bcc Ag was studied in PET-MAD-S 1.6 (machine-learned potential), where its ΔE vs. FCC equals 35.91 meV per atom. bcc Pb was studied in GGA-PBEsol (remark: doubtful), where its ΔE vs. FCC equals 46.90 meV per atom. bcc Ca was studied in MACE-MPA-0 (machine-learned potential), where its ΔE vs. FCC equals -0.43 meV per atom.